With LDA, we obtain for Pt1 Sr1 Zn1(100) (Pnma) an E_vac − EF of 2.5 eV.
With r2SCAN, we obtain for Be2 Ge1 Pb1 Sb4 (I-4) a shear modulus of 33 GPa and a modulus of elasticity of 81 GPa.